DFT results

| crystal | system | method | remark | E<sub>TS</sub> − E<sub>IS</sub>, with the adsorbed reactant as initial state [eV] |
|---|---|---|---|---|
| the reaction RuO4* → RuO3* + O* on Al-terminated RuAl(100) precovered with 2.8 CH3 per nm² | 1.07 nm² cell | optB88-vdW//rev-vdW-DF2 | the same calculation in rev-vdW-DF2 missed its lab check on clean surfaces' barriers; the surface itself rearranges; the barrier may be too high, as the path starts above the reactants' lowest state | 1.07 |
| reaction Ti(cyclo[CCHCHCHCH])(N(CH3)2)3* → Ti(N(CH3)2)3* + cyclo[CCHCHCHCH]* on Al-terminated γ-TiAl(110) | - | rev-vdW-DF2 | this method missed its lab check; a lower path, on which other bonds change too, may exist; the barrier may be too low, as DFT didn't follow the whole path | 0.59 |
| the reaction SiHCl2* → SiHCl* + Cl* on Si-terminated NiSi2(111) | - | RPBE//rev-vdW-DF2 | - | 0.85 |
| cyclo[C(CHCH)CHCHCHCHCH]* → cyclo[C(CHC)CHCHCHCHCH]* + H* on Ru(10-15) | - | RPBE//rev-vdW-DF2 | - | 0.53 |
| the reaction SiBrCH3* → SiCH3* + Br* on Si-terminated Mo3Si(110) | - | optB88-vdW//rev-vdW-DF2 | the same calculation in rev-vdW-DF2 missed its lab check | 0.19 |
| cyclo[CH<sub>2</sub>CH<sub>2</sub>CHCHCH<sub>2</sub>CHCHCH]* → cyclo[CCH<sub>2</sub>CH<sub>2</sub>CHCHCH<sub>2</sub>CHCH]* + H* on Rh(211) | - | optB88-vdW//rev-vdW-DF2 | the same calculation in rev-vdW-DF2 missed its lab check | 0.50 |
| bond scission of adsorbed CH<sub>2</sub>C(O)CHC(O)CHO that gives CH<sub>2</sub>C(O)CHC(O)CO* and H* on copper (111) | - | rev-vdW-DF2 | this method missed its lab check | 0.93 |
| the reaction MoO2* → MoO* + O* on Si-terminated tetragonal MoSi2(112) | - | optB88-vdW//rev-vdW-DF2 | the same calculation in rev-vdW-DF2 missed its lab check; a much lower path may exist | 1.17 |